Computed values

Ba2SrTe2 (P4/mbm) by r²SCAN+rVV10 -> percentage of solar radiation absorbed by an opaque slab 74 %, visible light transmittance of a 10 nm film 72 %, hyperbolic bandwidth 0.00 eV, ⟨ε2^inter⟩ (800–2500 nm) 10
ZrTa4S8 (P6_3/mmc) by DFT (r2SCAN) -> percentage of solar radiation absorbed by an opaque slab 62 %, visible light transmittance of a 10 nm film 40 %, hyperbolic bandwidth 0.00 eV, ⟨ε2^inter⟩ (800–2500 nm) 7.7